[v2-sregTM] Sc₃Ir₂NiSn₃ [P6̄2m, No. 189] (remark: doubtful): density of states within about 0.4 eV of the Fermi energy = 0.307 states/eV per atom
[HISS] NbWCo4 [P-3m1], Pd substituting for Co (site 1 of 3), 1 in 24: density of states within about 0.4 eV of the Fermi energy = 0.588 states/eV per atom
[hybrid DFT (HSE06)] CaMg₈Y₃ [P3m1, No. 156], La-on-Y substitution (next to 3 Ca, 12 Mg and 1 Y), 1 in every 9 substituted: density of states within about 0.4 eV of the Fermi energy = 0.726 states/eV per atom
[DFT (r2SCAN)] ordered Zr₀.₅Ti₀.₅Se₂ [P2/m, No. 10], Ce-on-Zr substitution, 1 in every 4 substituted: density of states within about 0.4 eV of the Fermi energy = 0.220 states/eV per atom
[BEEF-vdW] Yb3Si5 [P31m], Ga substituting for Si (3-fold site), 1 in 15: density of states within about 0.4 eV of the Fermi energy = 0.392 states/eV per atom
[HISS] YRuSi [P4/nmm], neutral Si vacancy, 24-atom cell: density of states within about 0.4 eV of the Fermi energy = 0.516 states/eV per atom
[OFR2] TaFePt2 [P4/mmm], Mo substituting for Fe, 1 in 8: density of states within about 0.4 eV of the Fermi energy = 0.505 states/eV per atom, spin polarization around the Fermi energy = -34.63 %, net μ_spin per cell = 9.541 μ_B, max. atomic spin moment m_s = 1.899 μ_B
[DFT (PBEsol)] BaCaMg [I4mm, No. 107]: density of states within about 0.4 eV of the Fermi energy = 1.098 states/eV per atom
[hybrid DFT (HSE06)] W3Ni2N [P4132]: density of states within about 0.4 eV of the Fermi energy = 0.393 states/eV per atom
[BEEF-vdW] Cu₇BiO₁₂ [Im3̄, No. 204], neutral Cu vacancy (4-fold site), supercell size: 40 atoms: density of states within about 0.4 eV of the Fermi energy = 0.582 states/eV per atom
[DFT (PBEsol)] Sr₂RuZnO₆ [C2/m, No. 12], Na-on-Sr substitution, 1 in every 8 substituted (remark: doubtful: two programs disagree under PBEsol): density of states within about 0.4 eV of the Fermi energy = 0.416 states/eV per atom, spin polarization around the Fermi energy = 56.66 %, net μ_spin per cell = 6.98 μ_B
[SCAN+rVV10] TiSn₂TaSe₈ [C2/m, No. 12]: density of states within about 0.4 eV of the Fermi energy = 0.314 states/eV per atom
[WC] Pd₂PtAl [P4/mmm, No. 123]: density of states within about 0.4 eV of the Fermi energy = 0.724 states/eV per atom
[DFT (PBEsol)] titanium disilicide [C2/c, No. 15], Pd-on-Si substitution (12-fold site), 1 in every 20 substituted: density of states within about 0.4 eV of the Fermi energy = 0.363 states/eV per atom
[HSEsol+SOC] Ca₅Zn₃ [Fmmm, No. 69], Mg-on-Zn substitution (site 2 of 3), 1 in every 12 substituted: density of states within about 0.4 eV of the Fermi energy = 0.674 states/eV per atom
[r2SCAN+SOC] BaRu₂BP [I4mm, No. 107], neutral B vacancy, supercell size: 25 atoms: density of states within about 0.4 eV of the Fermi energy = 0.521 states/eV per atom